Simulation summary

AM05+U gives cubic radium iron tantalum oxide Ra₂FeTaO₆ (space group No. 225) (remark: not the ground state) a largest local magnetic moment (spin contribution) of 4.247 Bohr magnetons. HISS predicts that tetragonal barium strontium iron oxide BaSr₂Fe₂O₆ (space group No. 139) (remark: not the ground state) has a largest local magnetic moment (spin contribution) of 4.047 Bohr magnetons. r2SCAN predicts that hexagonal nickel chloride NiCl₂ (space group No. 186) has a largest local magnetic moment (spin contribution) of 1.594 Bohr magnetons. Experimentally, NiCl2 (CdCl2 type, R-3m) has an ordered moment of 2.11 μB (for Ni). r2SCAN predicts that the point defect Pb_Mn in A-site-ordered perovskite YMn₃Al₄O₁₂ (1 in 6) (remark: not the ground state) has a largest local magnetic moment (spin contribution) of 3.797 Bohr magnetons. rVV10 predicts that trigonal Ga₁₅Al₉Se₁₂PS₁₁ (space group No. 157) (remark: doubtful) has a largest local magnetic moment (spin contribution) of 0.028 Bohr magnetons. HSE06 gives Mg substituting for Li (7-fold site) in Li3CeSb2 (space group P-3m1) (1 in 27) a largest local magnetic moment (spin contribution) of 1.046 Bohr magnetons. r2SCAN predicts that Cs3KNiO4 (space group Cm) has a largest local magnetic moment (spin contribution) of 0.954 Bohr magnetons and a mixing energy relative to Cs₄NiO₄ and K₄NiO₄ in the C2/m structure of 10.22 meV per atom. HSE06 gives the Ruddlesden–Popper K₂NiF₄(001) surface (13.0 Å film) (remark: not the ground state) a largest local magnetic moment (spin contribution) of 1.764 Bohr magnetons. HISS predicts that a two-dimensional crystal of trigonal MnSbTe (space group No. 156) (2 layers) has a largest local magnetic moment (spin contribution) of 4.056 Bohr magnetons. LAK gives triclinic lithium iridium oxide Li₃IrO₄ (space group No. 2) a largest local magnetic moment (spin contribution) of 1.225 Bohr magnetons. PBEsol+U predicts that a (001) film of Ni4ZnO5 (about 7 Å thick ({110} on the underlying cubic axes), with Mn for the outermost Ni) has a largest local magnetic moment (spin contribution) of 4.551 Bohr magnetons. HSEsol predicts that trigonal barium ruthenium iron oxide Ba₃RuFe₂O₉ (space group No. 164) has a largest local magnetic moment (spin contribution) of 3.933 Bohr magnetons. TASK predicts that the point defect Ga_Nb in cubic double perovskite Sr₂AlNbO₆ (1 in 4) has a largest local magnetic moment (spin contribution) of 0.189 Bohr magnetons. r2SCAN gives the point defect Na_Si in orthorhombic Mg₂SiO₄ (space group No. 36) (1 in 6) a largest local magnetic moment (spin contribution) of 0.631 Bohr magnetons. PBEsol gives tetragonal lithium manganese antimonide LiMnSb (space group No. 129) a largest local magnetic moment (spin contribution) of 3.778 Bohr magnetons. r2SCAN gives the point defect Sn_Cu in 3R beta-CuCNS (1 in 8) (remark: doubtful: differences from other cells or methods may come from unequal k-meshes, smearings or other settings) a largest local magnetic moment (spin contribution) of 0.116 Bohr magnetons. HSE06 gives rhombohedral potassium rubidium titanium chloride KRb₂TiCl₆ (space group No. 148) a largest local magnetic moment (spin contribution) of 0.881 Bohr magnetons and a mixing energy relative to K₃TiCl₆ and Rb₃TiCl₆ in the R3̄ structure of -9.017 meV per atom. r2SCAN predicts that the tetragonal lithium iridium oxide Li₄IrO₄(110) surface (space group No. 87) (10.1 Å film) (remark: not the ground state; doubtful: two programs disagree under PBEsol) has a largest local magnetic moment (spin contribution) of 1.446 Bohr magnetons. r2SCAN gives the tetragonal lanthanum cobalt antimonide LaCoSb₂(100) surface (space group No. 129) (6.5 Å film) a largest local magnetic moment (spin contribution) of 1.939 Bohr magnetons. r2SCAN predicts that the point defect Sb_Se (site 1 of 6) in a sheet of ordered W₀.₂Mo₀.₈S₀.₈Se₁.₂ (1 in 12) has a largest local magnetic moment (spin contribution) of 0.199 Bohr magnetons. TASK predicts that the point defect In_Cd (site 2 of 2) in monoclinic cadmium zinc sulfide CdZn₂S₃ (space group No. 8) (1 in 6) has a largest local magnetic moment (spin contribution) of 0.232 Bohr magnetons. r2SCAN predicts that the rhombohedral strontium chromium fluoride SrCrF₆(112̄0) surface (space group No. 166) (10.7 Å film) has a largest local magnetic moment (spin contribution) of 2.008 Bohr magnetons. HSE06 gives a (010) film of LiFePb2O6 (about 8 Å thick (on the ordered crystal's own axes), with Hf for the outermost Pb) (remark: doubtful: the cells may be in different spin or electronic states, so their differences needn't come from the stated change) a largest local magnetic moment (spin contribution) of 3.358 Bohr magnetons. r2SCAN predicts that MnN2Cl2 (space group C2/m) (remark: not the ground state) has a largest local magnetic moment (spin contribution) of 4.574 Bohr magnetons. HSE06 predicts that fergusonite TbNbO₄ has a largest local magnetic moment (spin contribution) of 5.918 Bohr magnetons. LDA gives a sheet of Mg2NiBr6 (space group C2/m) (1 layer) a largest local magnetic moment (spin contribution) of 1.334 Bohr magnetons. HSE06 gives the double perovskite Sr₂CoWO₆(100) surface (space group No. 87) (5.5 Å film) (remark: not the ground state) a largest local magnetic moment (spin contribution) of 2.478 Bohr magnetons. HSE06 gives rhombohedral nickel copper fluoride NiCuF₆ (space group No. 148) (remark: doubtful) a largest local magnetic moment (spin contribution) of 1.184 Bohr magnetons. HSE03 predicts that a two-dimensional crystal of monoclinic VSn₃SSe₇ (space group No. 8) (1 layer) has a largest local magnetic moment (spin contribution) of 1.408 Bohr magnetons. r2SCAN predicts that the rhombohedral copper aluminum fluoride CuAlF₆(112̄0) surface (space group No. 148) (9.7 Å film) has a largest local magnetic moment (spin contribution) of 1.201 Bohr magnetons. HSE06 gives the trigonal chromium titanium hafnium nitride CrTiHfN₃(112̄0) surface (space group No. 156) (9.2 Å film) (remark: not the ground state) a largest local magnetic moment (spin contribution) of 2.617 Bohr magnetons. HSE06 predicts that the trigonal rubidium chromium selenide RbCrSe₂(112̄0) surface (space group No. 164) (3.8 Å film) has a largest local magnetic moment (spin contribution) of 3.270 Bohr magnetons.